Compound	Space group	Case	Method	Remark	Result
magnesium zinc selenide MgZn3Se4	P-43m	point defect Zr_Mg, atomically ordered alloy, each species in equilibrium with its pure elemental phase	rev-vdW-DF2 with HSE06 band edges	not checked against measurements	formation energy with Fermi level in mid gap 1.02 eV; most stable charge with Fermi level in mid gap 2 e
rutile MgF2	P42/mnm	point defect Fe_i, using elemental reference phases for the atomic chemical potentials	r²SCAN with HSE06 band edges	a lower state may be missing; an unsure finite-size correction; not checked against measurements	formation energy with Fermi level in mid gap 3.06 eV; most stable charge with Fermi level in mid gap 2 e
Aurivillius-phase SrBi2Ta2O9	Cmc21	interstitial Cr, with the pure elements as reservoirs	rev-vdW-DF2 with HSE06 band edges	a lower state may be missing; not checked against measurements	formation energy with Fermi level in mid gap -2.29 eV; most stable charge with Fermi level in mid gap 5 e
orthorhombic perovskite PbZrO3	Pbam	point defect Nb_Pb, site 4h, CN = 8 (O), ⟨d⟩ = 2.73 Å, elemental chemical-potential references	HSE	a hybrid suits this metal reservoir poorly; not checked against measurements	formation energy with Fermi level in mid gap -2.66 eV; most stable charge with Fermi level in mid gap 3 e; formation energy with Fermi level at valence band top (charge +3) -8.55 eV; formation energy with Fermi level at valence band top (charge +2) -5.88 eV; formation energy with Fermi level at valence band top (charge +1) -3.10 eV
magnesium zinc selenide MgZnSe2	P-4m2	point defect Mn_Mg, atomically ordered alloy, each species in equilibrium with its pure elemental phase	HSE	a hybrid suits this metal reservoir poorly; not checked against measurements	formation energy with Fermi level in mid gap 0.17 eV; most stable charge with Fermi level in mid gap 0.00 e; formation energy with Fermi level at valence band top (charge +1) 0.16 eV; formation energy with Fermi level at valence band top (charge 0) 0.17 eV
indium aluminum phosphide InAl3P4	P-43m	point defect H_P, atomically ordered alloy, each species in equilibrium with its pure elemental phase	r²SCAN with HSE06 band edges	not checked against measurements	formation energy with Fermi level in mid gap 3.37 eV; most stable charge with Fermi level in mid gap 0.00 e
MgZnO2	Pmc21	Al on Zn's site, an ordered alloy, with the pure elements as reservoirs	HSE	not checked against measurements	formation energy with Fermi level in mid gap -4.43 eV; most stable charge with Fermi level in mid gap 1 e; formation energy with Fermi level at valence band top (charge +1) -6.36 eV
luzonite Ga3AlAs4	-	point defect Se_As, atomically ordered alloy, each species in equilibrium with its pure elemental phase	HSE	not checked against measurements	formation energy with Fermi level in mid gap -0.19 eV; most stable charge with Fermi level in mid gap 1 e; formation energy with Fermi level at valence band top (charge +1) -1.02 eV
cubic AlP	-	vanadium incorporated on the aluminum sublattice, using elemental reference phases for the atomic chemical potentials	rev-vdW-DF2 with HSE06 band edges	not checked against measurements	formation energy with Fermi level in mid gap 1.70 eV; most stable charge with Fermi level in mid gap 0.00 e
rhombohedral Bi2Te3	-	point defect Sb_Bi, using elemental reference phases for the atomic chemical potentials	HSE	not checked against measurements	formation energy with Fermi level in mid gap 0.33 eV; most stable charge with Fermi level in mid gap 0.00 e; formation energy with Fermi level at valence band top (charge 0) 0.33 eV
cubic SrTiO3	Pm-3m	interstitial Li, with the pure elements as reservoirs	r²SCAN with HSE06 band edges	a lower state may be missing; not checked against measurements	formation energy with Fermi level in mid gap -0.70 eV; most stable charge with Fermi level in mid gap 1 e
magnesium cadmium telluride Mg3CdTe4	P-43m	point defect Hf_Cd, atomically ordered alloy, each species in equilibrium with its pure elemental phase	r²SCAN+rVV10 with HSE06 band edges	not checked against measurements	formation energy with Fermi level in mid gap 0.99 eV; most stable charge with Fermi level in mid gap 2 e